WMo3Nb12 [#139] | SOGGA | volume: 16.7 Å³/atom
Tl2Y2SSe3 [#156] | DD-r2SCANH | calculated widest gap near the Fermi level: 2.123 eV | calculated gap between filled and empty levels: 2.123 eV